compound & space group & functional & modulus of rigidity (G) [GPa] & modulus of elasticity in tension [GPa] & Poisson's ratio & mass per unit volume [g/cm3] & K [GPa] & universal anisotropy \\
\hline
Ta14WRu & Cmmm, No. 65 & r2SCAN & 72.0 & 194 & 0.35 & 16.7 & 216 & 0.04 \\
Cu2CdGeTe3Se & Cm, No. 8 & r2SCAN+rVV10 & 22.9 & 60.5 & 0.32 & 6.00 & 57.1 & 0.86 \\